compound, symmetry, case, method, remark, result
AuAg8In3, P3m1, "neutral In-on-Au antisite, 48-atom cell", r2SCAN+D3(BJ), doubtful, electronic DOS in a window of about ±0.4 eV centered on the Fermi energy 0.234 states/eV per atom
Mg2ZrSc5Ru4, I4/mmm, -, DFT-r2SCAN, -, calculated bandgap energy 0.00 eV
Cu4ScInAl2S4Se4, "C2, No. 5", -, DFT-PBEsol, -, formation energy per atom -0.73 eV per atom
V9Te5Se3, P1, -, DFT-HSE06, doubtful: it includes the strain energy of another functional's geometry, formation energy per atom -0.56 eV per atom
PdNiGe, "P4/nmm, No. 129", "As_Ge center, site fraction 1/8", SevenNet-l3i5 (machine-learned potential), -, substitutional energy 0.19 eV
CoAlF6, "R-3, No. 148", "(10-10) surface, 7.2 Å thick film", DFT-PBEsol, -, calculated bandgap energy 0.00 eV
TiNbZn4, "F-43m, No. 216", "neutral B_i center, 24-atom supercell, referenced to the pure elements", DFT-PBEsol, -, formation enthalpy 1.26 eV
Ir2NiCu2Al5, "Amm2, No. 38", -, DFT-HSE06, doubtful: it includes the strain energy of another functional's geometry, formation energy per atom -0.69 eV per atom